First-principles data

With Stillinger-Weber (force field), we obtain for ordered Cd0.5Zn0.5Se0.5Te0.5 (I212121) a V/N of 28.1 Å3/atom.